First-principles data

compound & space group & system & method & result \\
\hline
Ge (germanium) & No. 227 & ordered alloy with silicon at a site fraction x = 1/16 on the germanium sublattice, neutral Ge15Si cell of symmetry R3m, in tension along [111], other stresses relaxed & RPBE & true stress at 15% tensile strain 11.2 GPa; true stress at 17.5% tensile strain 11.3 GPa; true stress at 18.8% tensile strain 11.1 GPa; true stress at 20% tensile strain 10.6 GPa \\
Mo & Im-3m & ordered alloy with Ta on 1 of 16 Mo sites, neutral Mo15Ta cell of symmetry Pm-3m, in tension along [100], other stresses relaxed & RPBE & true stress at 15% tensile strain 26.2 GPa \\